We ran r2SCAN+rVV10 on the reaction In-O + H2O → In-OH + H-O of one molecule with one In-O bond in InGaZnO4 (amorphous) (at one 2.12 Å bond picked for a low transition state, with the attacked In bonded to 6 O, and the leaving O to 1 Zn and 2 In at angles of 116° and 138° to the bond, with the molecule beside it, before it reacts) (remark: a learned potential made the glass; other bonds change too) and found that its Bader charge of the attacked In is 1.94 e, its Bader charge of the leaving O is -1.27 e, its Bader charge of the molecule's O is -1.33 e and its Bader charge of the transferred H is 0.65 e.